DFT results

TlGeF3 (R3m) by HSE06 hybrid DFT => theoretical energy band gap 3.68 eV
CuBeP (P4/nmm) by HSE06 hybrid DFT => theoretical energy band gap 1.27 eV
CuBe$_{4}$Te$_{3}$SeI (P1) by HSE06 hybrid DFT => theoretical energy band gap 2.70 eV
KZr$_{5}$Se$_{6}$ (P$\bar{6}$m2) by DFT (PBEsol) => theoretical energy band gap 0.00 eV
La4Zn2NbVO12 (P-1) by r2SCAN meta-GGA => theoretical energy band gap 0.95 eV
Zr$_{4}$Ni$_{3}$Ge (Pm) by DFT (PBEsol) => theoretical energy band gap 0.00 eV
Hf5Pb2B8 (R-3m) by r2SCAN meta-GGA => theoretical energy band gap 0.00 eV
OsAs$_{4}$ (P2$_{1}$/c) by HSE06 hybrid DFT => theoretical energy band gap 0.52 eV
CsBa3(CN2)(N3)F4 (P21212) by r²SCAN+rVV10 => theoretical energy band gap 3.30 eV
SrPbS$_{2}$ (I4$_{1}$/amd) by HSE06 hybrid DFT => theoretical energy band gap 2.18 eV
SrBe$_{2}$P$_{2}$ (P$\bar{3}$m1) by HSE06 hybrid DFT => theoretical energy band gap 1.23 eV
CaAl4O7 (C2/c) by GW (G0W0 from r²SCAN) => theoretical energy band gap 7.25 eV
PdSe (R3m) by r2SCAN meta-GGA => theoretical energy band gap 0.00 eV; vs experiment: PdSe (B34, P42/m): band gap = 0.2 eV (polycrystal, thermal gap, n-type)
K$_{2}$B$_{4}$N$_{5}$H (Pnma) by HSE06 hybrid DFT => theoretical energy band gap 3.35 eV
ZnInAlTiN4 (Pc) by HSE06 hybrid DFT => theoretical energy band gap 3.70 eV
AgVO$_{2}$(OH)$_{2}$ (C2/c) by HSE06 hybrid DFT => theoretical energy band gap 3.30 eV
CeMnGe (P4/nmm) by r2SCAN meta-GGA => theoretical energy band gap 0.00 eV
Ge$_{3}$As$_{2}$Te$_{6}$ (R$\bar{3}$m) by HSE06 hybrid DFT => theoretical energy band gap 0.40 eV
Cd$_{2}$NbSbO$_{7}$ (P4$_{1}$22) by r2SCAN meta-GGA => theoretical energy band gap 2.63 eV
YScN$_{2}$ (Pna2$_{1}$) by HSE06 hybrid DFT => theoretical energy band gap 1.74 eV
TlAl$_{3}$Mo$_{3}$O$_{11}$ (P6$_{3}$mc) by HSE06 hybrid DFT => theoretical energy band gap 1.86 eV
SnGe2Si (I-42d) by QSGW => theoretical energy band gap 1.16 eV
RhPt$_{2}$ (Cmcm) by r²SCAN+rVV10 => theoretical energy band gap 0.00 eV
MoGa3Al (R-3m) by HSE06 hybrid DFT => theoretical energy band gap 0.18 eV